Computed values

polar Pca2₁ phase of ZrO2 with 6.25 cat.% Ga and compensating vacancies on 1.56% of O sites, (001)-oriented film at 0% biaxial strain, single Zr30Ga2O63 special quasirandom structure; r2SCAN+rVV10; mean Born effective charge of Ga 3.50 e; mean Born effective charge of Zr 5.34 e; mean Born effective charge of O -2.65 e
wurtzite GaN alloyed with Li and Si at 12.5% and 25% of the cation sites, respectively, zero external stress, random alloy modelled by one Ga30Si12Li6N48 SQS; r2SCAN+rVV10; mean Born effective charge of Ga (perpendicular to c) 2.64 e; mean Born effective charge of Ga (along c) 2.78 e; mean Born effective charge of Li (perpendicular to c) 0.92 e; mean Born effective charge of Li (along c) 0.99 e; mean Born effective charge of Si (perpendicular to c) 3.18 e; mean Born effective charge of Si (along c) 3.22 e
Lu-doped wurtzite GaN with Lu on 33.3% of cation sites, (0001)-oriented film at -1% biaxial strain, single Ga32Lu16N48 special quasirandom structure; r2SCAN+rVV10; mean Born effective charge of Ga (perpendicular to c) 2.70 e; mean Born effective charge of Ga (along c) 2.80 e; mean Born effective charge of Lu (perpendicular to c) 2.85 e; mean Born effective charge of Lu (along c) 3.12 e; mean Born effective charge of N (perpendicular to c) -2.75 e; mean Born effective charge of N (along c) -2.91 e
polar Pca2₁ phase of Hf0.5Zr0.5O2 with 12.5 cat.% Ga and compensating vacancies on 3.12% of O sites, (111)-oriented film at 0% biaxial strain, single Hf14Zr14Ga4O62 special quasirandom structure; r2SCAN+rVV10; mean Born effective charge of Ga 3.44 e; mean Born effective charge of Hf 5.16 e; mean Born effective charge of Zr 5.25 e; mean Born effective charge of O -2.57 e
monoclinic (P21/c) HfO2 with Ga on 12.5% of the cation sites and Nb on 12.5% of the cation sites, stress-free, one quasi-random Hf24Ga4Nb4O64 cell; r2SCAN+rVV10; mean Born effective charge of Ga 3.61 e; mean Born effective charge of Hf 5.19 e; mean Born effective charge of Nb 6.11 e; mean Born effective charge of O -2.55 e
wurtzite GaN alloyed with Zn and Si at 16.7% and 16.7% of the cation sites, respectively, (0001)-oriented film at 0% biaxial strain, single Ga32Zn8Si8N48 special quasirandom structure; r2SCAN+rVV10; mean Born effective charge of Ga (perpendicular to c) 2.66 e; mean Born effective charge of Ga (along c) 2.79 e; mean Born effective charge of Zn (perpendicular to c) 1.88 e; mean Born effective charge of Zn (along c) 2.00 e; mean Born effective charge of Si (perpendicular to c) 3.18 e; mean Born effective charge of Si (along c) 3.27 e
wurtzite GaN alloyed with Zn and Sn at 12.5% and 12.5% of the cation sites, respectively, zero external stress, random alloy modelled by one Ga36Zn6Sn6N48 SQS; r2SCAN+rVV10; mean Born effective charge of Ga (perpendicular to c) 2.67 e; mean Born effective charge of Ga (along c) 2.80 e; mean Born effective charge of Sn (perpendicular to c) 3.28 e; mean Born effective charge of Sn (along c) 3.49 e; mean Born effective charge of Zn (perpendicular to c) 1.94 e; mean Born effective charge of Zn (along c) 2.08 e
tetragonal (P42/nmc) HfO2 with Ga on 12.5% of the cation sites and Ta on 12.5% of the cation sites, stress-free, one quasi-random Hf24Ga4Ta4O64 cell; r2SCAN+rVV10 (remark: the tetragonal cell is distorted, and is tetragonal only on average; the cell is held, and may deform if free); mean Born effective charge of Ga 3.47 e; mean Born effective charge of Hf 5.23 e; mean Born effective charge of Ta 6.22 e; mean Born effective charge of O -2.57 e